Simulation summary

ωB97X-D3(BJ) gives gaseous IrO⁻ (triplet, anion of: iridium monoxide) an Ir partial atomic charge (Hirshfeld) of -0.59 e, an O partial atomic charge (Hirshfeld) of -0.41 e, a net Hirshfeld spin population at the Ir site of 1.51 and a net Hirshfeld spin population at the O site of 0.49.
ωB97X-D3(BJ) predicts that gaseous IrCp(NMe3) (name: (cyclopentadienyl)(trimethylamine)iridium) has an Ir partial atomic charge (Hirshfeld) of -0.07 e, a Cp ligand charge (Hirshfeld) of -0.16 e, a Hirshfeld charge on the trimethylamine ligand of 0.24 e, a net Hirshfeld spin population at the Ir site of 1.52, a Hirshfeld spin on Cp of 0.35 and a Hirshfeld spin population on the trimethylamine ligand of 0.12.
ωB97X-D3(BJ) gives gaseous Ir(Me-amd)(C2H4)2⁺ (doublet, cation of: (N,N'-dimethylacetamidinato)bis(ethylene)iridium) an Ir partial atomic charge (Hirshfeld) of 0.39 e, a Hirshfeld charge on the N,N'-dimethylacetamidinato ligand of 0.31 e, a Hirshfeld charge on each ethylene ligand of 0.15 e, a net Hirshfeld spin population at the Ir site of 0.73, a Hirshfeld spin population on the N,N'-dimethylacetamidinato ligand of 0.24 and a Hirshfeld spin population on each ethylene ligand of 0.02.
ωB97X-D3(BJ) predicts that gaseous Ir(CO)2 (name: dicarbonyliridium) has an Ir partial atomic charge (Hirshfeld) of -0.07 e, a Hirshfeld partial charge on each coordinated CO of 0.03 e, a net Hirshfeld spin population at the Ir site of 1.02 and a Hirshfeld spin per CO of -0.01.
ωB97X-D3(BJ) predicts that gaseous Ir(CO)(NO)⁺ (doublet, cation of: carbonyl(nitrosyl)iridium) has an Ir partial atomic charge (Hirshfeld) of 0.48 e, a Hirshfeld charge on the CO ligand of 0.23 e, a Hirshfeld charge on the nitrosyl ligand of 0.29 e, a net Hirshfeld spin population at the Ir site of 1.20, an integrated spin density on the CO ligand (Hirshfeld partitioning) of 0.03 and a Hirshfeld spin population on the nitrosyl ligand of -0.23.
ωB97X-D3(BJ) gives gaseous IrClBr2⁻ (doublet, anion of: dibromochloroiridium) (remark: a ground state's spin is unsure) an Ir partial atomic charge (Hirshfeld) of -0.01 e, a Cl partial atomic charge (Hirshfeld) of -0.34 e, a minimum Hirshfeld atomic charge q(Br) of -0.35 e, a most positive bromine Hirshfeld atomic charge of -0.30 e, a net Hirshfeld spin population at the Ir site of 0.85 and a net Hirshfeld spin population at the Cl site of 0.09.
ωB97X-D3(BJ) gives gaseous IrCp(C2Me2)(CO) (name: (2-butyne)(carbonyl)(cyclopentadienyl)iridium) an Ir partial atomic charge (Hirshfeld) of 0.12 e, a Cp ligand charge (Hirshfeld) of 0.01 e, a Hirshfeld charge on the 2-butyne ligand of -0.05 e and a Hirshfeld charge on the CO ligand of -0.08 e.
ωB97X-D3(BJ) predicts that gaseous IrOCl3⁺ (doublet, cation of: trichlorooxoiridium) has an Ir partial atomic charge (Hirshfeld) of 0.69 e, an O partial atomic charge (Hirshfeld) of -0.04 e, a minimum Hirshfeld atomic charge q(Cl) of 0.10 e, a most positive chlorine Hirshfeld atomic charge of 0.12 e, a net Hirshfeld spin population at the Ir site of 0.44 and a net Hirshfeld spin population at the O site of 0.34.
ωB97X-D3(BJ) gives gaseous IrFCl2⁻ (doublet, anion of: dichlorofluoroiridium) an Ir partial atomic charge (Hirshfeld) of 0.04 e, a F partial atomic charge (Hirshfeld) of -0.36 e, a minimum Hirshfeld atomic charge q(Cl) of -0.36 e, a most positive chlorine Hirshfeld atomic charge of -0.32 e, a net Hirshfeld spin population at the Ir site of 0.85 and a net Hirshfeld spin population at the F site of 0.07.
ωB97X-D3(BJ) predicts that gaseous IrS2 (name: iridium disulfide) has an Ir partial atomic charge (Hirshfeld) of 0.12 e, a net charge on each S atom from Hirshfeld population analysis of -0.06 e, a net Hirshfeld spin population at the Ir site of 0.60, a minimum Hirshfeld atomic spin population ρs(S) of -0.24 and a maximum Hirshfeld spin population on a single S atom of 0.64.
ωB97X-D3(BJ) predicts that gaseous Ir(CO)(PF3) (name: carbonyl(trifluorophosphine)iridium) has an Ir partial atomic charge (Hirshfeld) of -0.14 e, a Hirshfeld charge on the CO ligand of 0.04 e, a net Hirshfeld charge of the PF3 fragment of 0.10 e, a net Hirshfeld spin population at the Ir site of 1.01, an integrated spin density on the CO ligand (Hirshfeld partitioning) of -0.01 and a Hirshfeld spin population on the trifluorophosphine ligand of 0.00.
ωB97X-D3(BJ) predicts that gaseous IrF3 (name: iridium trifluoride) has an Ir partial atomic charge (Hirshfeld) of 0.56 e, a minimum Hirshfeld atomic charge q(F) of -0.19 e, a most positive fluorine Hirshfeld atomic charge of -0.18 e, a net Hirshfeld spin population at the Ir site of 1.51, a minimum Hirshfeld atomic spin population ρs(F) of 0.08 and a maximum Hirshfeld spin population on a single F atom of 0.21.